First-principles data

Mn2ZnCaN4 (R3m) / r²SCAN / bulk modulus 194 GPa
Nb6Zr7N15 (C2/m) / r²SCAN / bulk modulus 230 GPa